First-principles data

r²SCAN gives RbHf4N5 in P63mc a B<sub>0</sub> of 177 GPa. r²SCAN+rVV10 gives Th<sub>2</sub>Te<sub>3</sub>Se(011) surface in No. 11 a surface formation energy of 0.70 J/m^2. r²SCAN predicts that ScTiTaOs<sub>4</sub>Al(102) surface in No. 123 has a surface formation energy of 3.11 J/m^2. HSE06 gives Mg<sub>3</sub>WO<sub>6</sub> in No. 148 a calculated VBM–CBM gap of 4.84 eV.